{"formula": "cubic LiPt₃", "sg": "Pm3̄m, No. 221", "xc": "PET-OMAD-S (machine-learned potential)", "longitudinal speed of sound in a polycrystal [km/s]": 4.413, "transverse speed of sound in a polycrystal [km/s]": 2.404, "elastic Debye temperature [K]": 331.4}